First-principles data

Formula & Space group & System & Method & Remark & Result \\
\hline
(101) surface of α-cristobalite SiO2 with a single-silanol density of 4.9 nm⁻² & - & Mo atom (in a molecule with no bond to the surface; bonded to 4 N) of intact adsorbed Mo(NtBu)2(NMe2)2, adsorption density 0.61 nm⁻² & HSE06 ΔSCF on r²SCAN+rVV10 geometries & its lab check passed, but had no case like this; its calibration, in a metal, may not carry over; less sure for a transition metal in a compound & E_B(Mo 3d5/2) (adsorbate-free surface E_vac = 0, calibrated to one experimental line) 236.63 eV \\
ZnInGaO4 (indium gallium zinc oxide) & R3m & substitutional As impurity at the O site (As_O), ordered structure, O site coordinated by 1 Ga and 3 Zn, neutral charge state, 1 unpaired electron, directionally averaged & r²SCAN + T-matrix and Boltzmann transport & this method missed its lab check; leaves out scattering by the defect's spin or reorientation; the real, disordered material conducts heat much less well & lattice thermal conductivity at room temperature for a defect concentration of 1 × 10¹⁷ cm⁻³ 23.9 W/mK; phonon thermal conductivity at room temperature and a defect density of 1 × 10¹⁸ cm⁻³ 23.6 W/mK; phonon thermal conductivity at room temperature and a defect density of 1 × 10¹⁹ cm⁻³ 21.0 W/mK; lattice thermal conductivity at room temperature for a defect concentration of 1 × 10²⁰ cm⁻³ 13.7 W/mK \\
HfZrO4 & Pc & W on Hf's site next to interstitial O, polar orthorhombic phase, Hf and Zr in alternate (001) planes, charge +1, spin 1/2, about C1 symmetry, nucleus: W with 7 O at 1.91 to 2.10 Å, part of the defect, 1.95 Å from the atom with the most spin & HSE & this charge is never the stable one & Voronoi atomic spin population ρ -0.030 electrons; s-orbital spin population in the atom's PAW sphere -0.012 electrons; N_p↑ − N_p↓ in the atom's PAW sphere -0.001 electrons; d contribution to the site's PAW-sphere spin magnetisation -0.030 electrons; f-orbital spin population in the atom's PAW sphere -0.001 electrons \\
bilayer of BiTeBr (Br-Bi-Te from the bottom) on BiTeBr (Te-Bi-Br from the bottom) sliding from AbC AcB to AbC BaC stacking & - & stacking order: bottom → top, anions: uppercase & HSE06-D3(BJ) on r²SCAN+rVV10 geometries & not checked against measurements & change in the electrostatic potential rise from the vacuum below to the vacuum above 33.0 mV; magnitude of ΔP_2D/2 on switching (out-of-plane dipole per unit area) 0.146 pC/m \\
[TeO(H2PO4)2(OH)3]⁻ dissolved in water & - & octahedral, singlet, ligand bound by 2 phosphoryl O, protonated at phosphoryl O ×4; ligand, in any protonation state: phosphate & ωB97M-V/SMD//B3LYP-D4 with no outer waters & - & IAO net charge q(Te) 2.81 e; average IAO charge per H2PO4 ligand -0.74 e; IAO atomic charge of the oxido ligand -0.98 e; mean IAO partial charge on the OH ligands -0.45 e; max q_IAO(H) 0.447 e \\
m-hafnium oxide & - & N–N defect pair (N_O–N_O), 3-fold Hf-coordinated O site (mean distance 2.08 Å) and 3-fold Hf-coordinated O site (mean distance 2.08 Å), total magnetic moment 2 μB for q = +2 and 1 μB for q = +1 & HSE & the spin is unsure; such energies were too low in their lab check & vertical emission energy for radiative capture of an electron by the defect in charge state +2 1.96 eV; E_abs for electron photoemission to the conduction band from q = +1 (vertical) 4.48 eV \\
amorphous oxide of Ga and Zn in the atomic ratio 1:1 & - & O atom (bonded to 3 Ga and 1 Zn; to 2 Ga and 1 Zn without the defect; 2.47 Å from the defect) at an O vacancy holding one H (charge -1; as H on metal; the missing O was bonded to 2 Ga and 1 Zn; nearest metals Zn at 1.7 Å, Ga at 1.9 Å, Zn at 2.5 Å, Zn at 3.0 Å and Ga at 3.1 Å) & LAK on r²SCAN geometries & such values missed their lab check; a learned potential made the glass; metals trap two of the electrons; includes a lasting rearrangement of the glass; the sign means little, as η is near 1 & oxygen-17 quadrupolar coupling C_Q -3.44 MHz \\
amorphous In-Ga-Zn oxide (In:Ga:Zn = 2:3:1) & - & O atom (neighbours Ga at 1.88 Å (which has 5 O), Zn at 1.97 Å (4 O), Zn at 2.01 Å (4 O), Ga at 2.06 Å (5 O)), defect-free, quenched sample 5 & HSE06 ΔSCF on r²SCAN geometries & not checked against measurements; a learned potential made the glass & O 1s core-level binding energy shift relative to the O average in the defect-free film 0.26 eV \\
layered hexagonal (held flat) AlN with Li on 8.33% of the cation sites and V on 8.33% of the cation sites & - & stress-free, one quasi-random Al40Li4V4N48 cell & r²SCAN+rVV10 & - & cell volume per cation 19.60 Å3; unit-cell c/a ratio 1.263 \\
amorphous In-Zn oxide (In:Zn = 1:1) & - & O atom (bonded to 2 In and 1 Zn; 1.81 Å from the defect) at interstitial H (charge +1; as a hydroxyl; nearest metals In at 2.6 Å, In at 2.7 Å, In at 2.8 Å, Zn at 3.0 Å and In at 3.1 Å) & r²SCAN & not checked against measurements; a learned potential made the glass; without the cell's charged background, about 0.2 eV higher per unit of positive charge; with the core hole its sign may differ & ΔE_B(O 1s, initial state) with respect to the pristine-film O average -0.04 eV; initial-state chemical shift of the O 1s XPS binding energy from the same atom's defect-free value 0.31 eV \\
monoclinic zirconia & - & Ta–N defect pair (Ta_Zr–N_O), charge +1, spin 1/2, on the O site with 3 Zr at a mean 2.09 Å, about C1 symmetry, nucleus: Ta with 6 O at 1.93 to 2.20 Å and 1 N at 2.03 Å, part of the defect, 2.03 Å from the atom with the most spin & DD-PBE0 on HSE06 geometries & this charge is never the stable one & Voronoi atomic spin population ρ -0.014 electrons \\
TiSi2 & Cmcm & Pd migration by the vacancy mechanism, on Ti's site, paired with a vacancy of Ti, axes a < c < b & PBEsol on r²SCAN geometries & the same calculation in r2SCAN missed its lab check & E_a for diffusion at constant c_v 3.74 eV \\